## NiPd₄Fe₄ in I4/mmm, no. 139
DFT-r2SCAN results
net spin moment: 1.6 Bohr magnetons per atom

## ordered Mg₀.₅Cd₀.₅S in Pmmn, no. 59, (010)-oriented surface, 10.6 Å film
MS2 results
ionization energy: 5.5 eV

## NbK₃Se₂Te₂ in Fmm2, no. 42, (110)-oriented surface, 12.1 Å film
optPBE-vdW results
CBM depth below vacuum: 3.9 eV

## Li2Ba2SbBi in P-6m2
DFT-HSE06 results
volume: 33 A^3/atom

## Nb₄LaLi₃O₁₂ in Im3̄, no. 204, bismuth at the niobium position, 1 in 8
vdW-DF-C09 results
density of states within about 0.4 eV of the Fermi energy: 0.113 states/eV per atom

## Co₂₁Mn₂B₆ in Fm3̄m, no. 225, copper at the cobalt position (3-fold site), 1 in 21
DFT-r2SCAN results
density of states within about 0.4 eV of the Fermi energy: 0.850 states/eV per atom
DOS spin polarization near EF: -53.04 %
cell spin magnetic moment: 36.08 μ_B
largest single-site spin moment (m_max): 3.650 μ_B

## ordered ScSbSe₀.₅S₂.₅ in Pm, no. 6
HSE06+D3 results
average distance from Se to its 3 nearest neighbors: 2.671 Å
average distance from S to its 3 nearest neighbors: 2.583 Å

## GaZrSe in P4/nmm, no. 129
r²SCAN-L results
density of states within about 0.4 eV of the Fermi energy: 0.507 states/eV per atom

## Pd₄W in R3̄m, no. 166, (101̄1)-oriented surface, 4.8 Å film
DFT-PBEsol results
density of states within about 0.2 eV of the Fermi energy: 1.316 states/eV per atom

## ZnSr₄ in Pm3̄m, no. 221, neutral zinc vacancy, 35-atom cell
BEEF-vdW results
density of states within about 0.4 eV of the Fermi energy: 1.366 states/eV per atom

## AgPdSc in I4mm, no. 107, (110)-oriented surface, 9.7 Å film
DFT-r2SCAN results
average nearest-neighbour interatomic distance: 2.720 Å
slab thickness d between the centres of the outermost atoms: 7.272 Å
minimum atomic pair distance r_min: 2.641 Å

## NaP in P2₁2₁2₁, no. 19, (001)-oriented surface, 15.1 Å film
DFT-r2SCAN results
ionization energy: 2.6 eV